DFT results

When the reaction O-H* + O-Sb(NMe2)2* → (O)2Sb(NMe2)* + HNMe2 (later ligand exchange; following O-H* + Sb(NMe2)3 → O-Sb(NMe2)2* + HNMe2; the grafted Sb is bonded to one O of the surface) on amorphous SiO2 with 4.1 OH/nm² (slab model with a 1.45 nm² lateral cell) is calculated with transition-state theory on r²SCAN+rVV10 (remark: this method missed its lab check on barriers; may be largely strain; one patch of a glass that a learned potential made; the products lie above the transition state), the log10 of the rate constant of crossing the barrier in s⁻¹ (100 °C) is 10.0, the log10 of the rate constant of crossing the barrier in s⁻¹ (200 °C) is 10.5, the log10 of the rate constant of crossing the barrier in s⁻¹ (300 °C) is 10.8 and the log10 of the rate constant of crossing the barrier in s⁻¹ (400 °C) is 11.0.
We ran transition-state theory on HSE06-D3(BJ)//r²SCAN+rVV10 on the reaction CH2CH(CH3)2* → H* + CH2C(CH3)2(g) (β-hydride elimination; the group's β H atom goes to the Ge atom that bore the alkyl) at the two atoms of one dimer (Ge-CH2CH(CH3)2 and Ge-H) on otherwise H-covered Ge(001)-2×1 (2.56 nm² cell) (remark: not checked against measurements) and found that its log10 of the rate constant of crossing the barrier in s⁻¹ (300 °C) is -12.4, its log10 of the rate constant of crossing the barrier in s⁻¹ (400 °C) is -8.4 and its log10 of the rate constant of crossing the barrier in s⁻¹ (500 °C) is -5.5.
We ran transition-state theory on HSE06-D3(BJ)//r²SCAN+rVV10 on the reaction N-Ta(NMe2)4* + N2H4 → N-Ta(NMe2)3(NHNH2)* + HNMe2 (co-reactant's ligand exchange; following N-H* + Ta(NMe2)5 → N-Ta(NMe2)4* + HNMe2; the grafted Ta is bonded to one NH of the surface) on β-Si3N4(0001) with respective NH2 and NH surface densities of 6.0 and 6.0 nm⁻² (simulation box cross-sectional area: 1.50 nm2) (remark: r2SCAN+rVV10 missed its lab check on barriers; a higher saddle may lie on the way) and found that its log10 of the rate constant of crossing the barrier in s⁻¹ (from the adsorbed state, 100 °C) is -5.1, its log10 of the rate constant of crossing the barrier in s⁻¹ (from the adsorbed state, 200 °C) is -1.4, its log10 of the rate constant of crossing the barrier in s⁻¹ (from the adsorbed state, 300 °C) is 1.1 and its log10 of the rate constant of crossing the barrier in s⁻¹ (from the adsorbed state, 400 °C) is 2.8.
When the reaction GaEt3 → GaEt2* + Et* (dissociative adsorption) on TiN(100) surface without adsorbates (slab model with a 1.16 nm² lateral cell) is calculated with transition-state theory on rev-vdW-DF2//r²SCAN+rVV10 (remark: r2SCAN+rVV10 missed its lab check on barriers; a structure isn't fully relaxed), the log10 of the rate constant of crossing the barrier in s⁻¹ (from the adsorbed state, 100 °C) is 2.8, the log10 of the rate constant of crossing the barrier in s⁻¹ (from the adsorbed state, 200 °C) is 4.9, the log10 of the rate constant of crossing the barrier in s⁻¹ (from the adsorbed state, 300 °C) is 6.3 and the log10 of the rate constant of crossing the barrier in s⁻¹ (from the adsorbed state, 400 °C) is 7.3.
When the reaction B(C2H5)3(g) → B(C2H5)2* + C2H5* (dissociative adsorption; B(C2H5)2 goes to the N rest atom and C2H5 to the Ga adatom) at an adatom and the nearest rest atom (bare Ga and bare N) on GaN(000-1)-(2×2)-Ga_ad, clean surface (slab model with a 1.05 nm² lateral cell) is calculated with transition-state theory on HSE06-D3(BJ)//r²SCAN+rVV10 (remark: r2SCAN+rVV10 missed its lab check on barriers), the log10 of the rate constant of crossing the barrier in s⁻¹ (from the adsorbed state, 700 °C) is 11.7, the log10 of the rate constant of crossing the barrier in s⁻¹ (from the adsorbed state, 900 °C) is 12.0 and the log10 of the rate constant of crossing the barrier in s⁻¹ (from the adsorbed state, 1100 °C) is 12.2.
When the reaction H* + H* → H2(g) (recombinative desorption) at two neighbouring top atoms (Ga-H and Ga-H) on Al0.5Ga0.5N(0001) covered with H (top layer 75% H-covered, surface cell of 1.02 nm²) is calculated with transition-state theory on HSE06-D3(BJ)//r²SCAN+rVV10 (remark: r2SCAN+rVV10 missed its lab check on barriers; one random arrangement of the alloy), the log10 of the rate constant of crossing the barrier in s⁻¹ (700 °C) is 0.9, the log10 of the rate constant of crossing the barrier in s⁻¹ (900 °C) is 3.3 and the log10 of the rate constant of crossing the barrier in s⁻¹ (1100 °C) is 5.0.
When the reaction Me* + H* → CH4 (ligand's removal by adsorbed hydrogen; following CH4 → Me* + H*) on bare Co(0001) surface (slab model with a 0.84 nm² lateral cell) is calculated with transition-state theory on r²SCAN+rVV10 (remark: not checked against measurements; a higher saddle may lie on the way), the log10 of the rate constant of crossing the barrier in s⁻¹ (100 °C) is -2.8, the log10 of the rate constant of crossing the barrier in s⁻¹ (200 °C) is 0.7, the log10 of the rate constant of crossing the barrier in s⁻¹ (300 °C) is 3.0 and the log10 of the rate constant of crossing the barrier in s⁻¹ (400 °C) is 4.7.
We ran transition-state theory on rev-vdW-DF2//r²SCAN+rVV10 on the reaction GeH3Cl(g) → GeH3* + Cl* (dissociative adsorption; GeH3 goes to the Si rest atom and Cl to the Si adatom) at an adatom and the nearest rest atom (bare Si and bare Si) on clean Si(111)-2x2, adatom model (slab model with a 1.54 nm² lateral cell) (remark: r2SCAN+rVV10 missed its lab check on barriers) and found that its log10 of the rate constant of crossing the barrier in s⁻¹ (from the adsorbed state, 800 °C) is 10.6.
We ran transition-state theory on rev-vdW-DF2//r²SCAN+rVV10 on the reaction O-H* + O-La(iPrCp)2* → (O)2La(iPrCp)* + iPrCpH (later ligand exchange; following O-H* + La(iPrCp)3 → O-La(iPrCp)2* + iPrCpH; the grafted La is bonded to one O and two OH of the surface) on hydroxylated h-La2O3(0001) with 10.0 OH/nm² (slab model with a 1.20 nm² lateral cell) (remark: r2SCAN+rVV10 missed its lab check on barriers; the products lie above the transition state) and found that its log10 of the rate constant of crossing the barrier in s⁻¹ (100 °C) is 3.2, its log10 of the rate constant of crossing the barrier in s⁻¹ (200 °C) is 5.2, its log10 of the rate constant of crossing the barrier in s⁻¹ (300 °C) is 6.5 and its log10 of the rate constant of crossing the barrier in s⁻¹ (400 °C) is 7.4.
When the reaction GaCl3(g) → GaCl2* + Cl* (dissociative adsorption; GaCl2 goes to the As atom and Cl to the Ga atom) at two bonded surface atoms (bare Ga and bare As) on clean cation-polar (A) GaAs(111)-2×2 surface (slab model with a 1.66 nm² lateral cell) is calculated with transition-state theory on RPBE//r²SCAN+rVV10 (remark: r2SCAN+rVV10 missed its lab check on barriers), the log10 of the rate constant of crossing the barrier in s⁻¹ (from the adsorbed state, 400 °C) is 11.0, the log10 of the rate constant of crossing the barrier in s⁻¹ (from the adsorbed state, 550 °C) is 11.3 and the log10 of the rate constant of crossing the barrier in s⁻¹ (from the adsorbed state, 700 °C) is 11.5.
We ran transition-state theory on rev-vdW-DF2//r²SCAN+rVV10 on the reaction O-H* + SnMe(NMe2)3 → O-Sn(NMe2)3* + CH4 (first ligand exchange) on hydroxylated rutile-phase SnO2(110) bearing 4.7 terminal and 4.7 bridging OH groups per nm² (slab model with a 1.29 nm² lateral cell) (remark: r2SCAN+rVV10 missed its lab check on barriers; a barrierless path may exist; a lower path may exist; charge probably enters the slab's conduction band, so it's sensitive to the k-mesh and method; sensitive to the slab's thickness) and found that its log10 of the rate constant of crossing the barrier in s⁻¹ (from the adsorbed state, 100 °C) is -5.1, its log10 of the rate constant of crossing the barrier in s⁻¹ (from the adsorbed state, 200 °C) is -1.4, its log10 of the rate constant of crossing the barrier in s⁻¹ (from the adsorbed state, 300 °C) is 1.0 and its log10 of the rate constant of crossing the barrier in s⁻¹ (from the adsorbed state, 400 °C) is 2.7.
When the reaction O-AlMe(OiPr)* + H2O → O-Al(OH)(OiPr)* + CH4 (co-reactant's ligand exchange; following O-H* + AlMe2(OiPr) → O-AlMe(OiPr)* + CH4; the grafted Al is bonded to two O and one OH of the surface) on hydroxylated m-HfO2(001) surface with 7.6 nm⁻² of bridging OH (simulation box cross-sectional area: 1.06 nm2) is calculated with transition-state theory on HSE06-D3(BJ)//r²SCAN+rVV10 (remark: r2SCAN+rVV10 missed its lab check on barriers; the barrier may be largely the molecule's release from another site), the log10 of the rate constant of crossing the barrier in s⁻¹ (from the adsorbed state, 400 °C) is 5.4.
We ran transition-state theory on HSE06-D3(BJ)//r²SCAN+rVV10 on the reaction In(CH3)3(g) + NH2* → NH(In(CH3)2)* + CH4(g) (exchange with a surface group; the two bonds swap partners) at a surface In atom on InN(0001) surface with spectator H adatoms away from the reaction site (3/4 ML H, with an H-terminated In neighbour, 1.30 nm² supercell) (remark: not checked against measurements; a lower path may exist; the surface rearranged as it relaxed) and found that its log10 of the rate constant of crossing the barrier in s⁻¹ (from the adsorbed state, 400 °C) is 3.2, its log10 of the rate constant of crossing the barrier in s⁻¹ (from the adsorbed state, 550 °C) is 4.8 and its log10 of the rate constant of crossing the barrier in s⁻¹ (from the adsorbed state, 700 °C) is 5.9.
When the reaction O-H* + Mg(EtCp)2 → O-Mg(EtCp)* + EtCpH (first ligand exchange) on hydroxylated α-Al2O3 (0001) with a bridging OH density of 15.3 nm⁻² (simulation box cross-sectional area: 1.37 nm2) is calculated with transition-state theory on rev-vdW-DF2//r²SCAN+rVV10 (remark: r2SCAN+rVV10 missed its lab check on barriers), the log10 of the rate constant of crossing the barrier in s⁻¹ (from the adsorbed state, 100 °C) is 2.8, the log10 of the rate constant of crossing the barrier in s⁻¹ (from the adsorbed state, 200 °C) is 5.0, the log10 of the rate constant of crossing the barrier in s⁻¹ (from the adsorbed state, 300 °C) is 6.4 and the log10 of the rate constant of crossing the barrier in s⁻¹ (from the adsorbed state, 400 °C) is 7.4.
When the reaction SiH2Cl* → SiH2* + Cl* (decomposition of an adsorbed fragment; the group's Cl moves to a surface Ge atom that is three or more bonds from its site, and its Si atom bonds to a surface Ge atom that is two bonds from its site) at the two atoms of one dimer (Ge-SiH2Cl and Sn-Cl) on otherwise adsorbate-free Ge(001)-(2×1) (slab model with a 2.56 nm² lateral cell) is calculated with transition-state theory on HSE06-D3(BJ)//r²SCAN+rVV10 (remark: r2SCAN+rVV10 missed its lab check on barriers; a higher saddle may lie on the way; a lower path may exist; a state with two lone dangling bonds may have a lower, spin-polarized form; other bonds change too; the reference surface relaxed to a lower form), the log10 of the rate constant of crossing the barrier in s⁻¹ (300 °C) is -0.6, the log10 of the rate constant of crossing the barrier in s⁻¹ (400 °C) is 1.3 and the log10 of the rate constant of crossing the barrier in s⁻¹ (500 °C) is 2.7.
We ran transition-state theory on RPBE//r²SCAN+rVV10 on the reaction Bi (adatom) + Si (top layer) → Bi (top layer) + Si (adatom) (an adatom's exchange into the top layer) on clean Si(001)-2×1, strained by −3.0% in its plane (2.22 nm² cell) (remark: not checked against measurements) and found that its log10 of the rate constant of crossing the barrier in s⁻¹ (400 °C) is 3.4, its log10 of the rate constant of crossing the barrier in s⁻¹ (600 °C) is 5.6, its log10 of the rate constant of crossing the barrier in s⁻¹ (800 °C) is 7.0 and its log10 of the rate constant of crossing the barrier in s⁻¹ (1000 °C) is 8.0.
When the ligand transfer F* + AlCl(CH3)2 → Cl* + AlF(CH3)2, which hands Cl to a top Hf atom (originally bonded to 6 F; already with 1 Cl in place of as many F) on HfF4(100) (1.52 nm² cell) is calculated with transition-state theory on ωB97M-V//r²SCAN+rVV10 (remark: r2SCAN+rVV10 missed its lab check on barriers; a higher saddle may lie on the way; a lower path may exist; the products lie above the transition state; the saddle may be that of another motion), the log10 of the rate constant of crossing the barrier in s⁻¹ (from the adsorbed state, 150 °C) is 4.0, the log10 of the rate constant of crossing the barrier in s⁻¹ (from the adsorbed state, 250 °C) is 5.8 and the log10 of the rate constant of crossing the barrier in s⁻¹ (from the adsorbed state, 350 °C) is 7.0.
We ran transition-state theory on HSE06-D3(BJ)//r²SCAN+rVV10 on the reaction SnH2* → SnH* + H* (decomposition of an adsorbed fragment; the group's H moves to a surface Ge atom that is two bonds from its site) bridging the two atoms of one dimer (Ge and Ge) on Ge-terminated Si(001)-2×1, otherwise clean (simulation box cross-sectional area: 2.36 nm2) (remark: r2SCAN+rVV10 missed its lab check on barriers) and found that its log10 of the rate constant of crossing the barrier in s⁻¹ (400 °C) is 8.4, its log10 of the rate constant of crossing the barrier in s⁻¹ (600 °C) is 9.4, its log10 of the rate constant of crossing the barrier in s⁻¹ (800 °C) is 10.0 and its log10 of the rate constant of crossing the barrier in s⁻¹ (1000 °C) is 10.4.
When the reaction C2H5* + H* → C2H6(g) (recombinative desorption) at two bonded surface atoms (Ga-C2H5 and P-H) on GaP(110), otherwise clean (simulation box cross-sectional area: 1.25 nm2) is calculated with transition-state theory on r²SCAN+rVV10 (remark: this method missed its lab check on barriers; a higher saddle may lie on the way), the log10 of the rate constant of crossing the barrier in s⁻¹ (400 °C) is 0.0, the log10 of the rate constant of crossing the barrier in s⁻¹ (550 °C) is 2.3 and the log10 of the rate constant of crossing the barrier in s⁻¹ (700 °C) is 3.9.
When the reaction O-H* + O-In(acac)2* → (O)2In(acac)* + Hacac (later ligand exchange; following O-H* + In(acac)3 → O-In(acac)2* + Hacac; the grafted In is bonded to one O and one OH of the surface) on hydroxylated bixbyite In2O3(111), with 3.4 bridging OH per nm² (1.78 nm² cell) is calculated with transition-state theory on rev-vdW-DF2//r²SCAN+rVV10 (remark: r2SCAN+rVV10 missed its lab check on barriers; a higher saddle may lie on the way; may be largely strain; the products lie above the transition state), the log10 of the rate constant of crossing the barrier in s⁻¹ (100 °C) is -12.6, the log10 of the rate constant of crossing the barrier in s⁻¹ (200 °C) is -7.2, the log10 of the rate constant of crossing the barrier in s⁻¹ (300 °C) is -3.7 and the log10 of the rate constant of crossing the barrier in s⁻¹ (400 °C) is -1.2.
We ran transition-state theory on rev-vdW-DF2//r²SCAN+rVV10 on the reaction SiH2Cl* + H* → SiH2* + HCl(g) (elimination from an adsorbed fragment; the group's Cl leaves with the other site's H) at two bonded surface atoms (Si-SiH2Cl and C-H) on otherwise H-terminated 4H-SiC(11-20) (simulation box cross-sectional area: 1.07 nm2) (remark: not checked against measurements; the reference surface relaxed to a lower form) and found that its log10 of the rate constant of crossing the barrier in s⁻¹ (1100 °C) is 1.0, its log10 of the rate constant of crossing the barrier in s⁻¹ (1350 °C) is 2.9 and its log10 of the rate constant of crossing the barrier in s⁻¹ (1600 °C) is 4.3.
When the reaction Me* → CH2* + H* (ligand's decomposition on a metal; following CH4 → Me* + H) on bare Pt(111) (1.07 nm² cell) is calculated with transition-state theory on RPBE//r²SCAN+rVV10 (remark: its electronic state is in doubt), the log10 of the rate constant of crossing the barrier in s⁻¹ (100 °C) is 1.1, the log10 of the rate constant of crossing the barrier in s⁻¹ (200 °C) is 3.3, the log10 of the rate constant of crossing the barrier in s⁻¹ (300 °C) is 4.8 and the log10 of the rate constant of crossing the barrier in s⁻¹ (400 °C) is 5.9.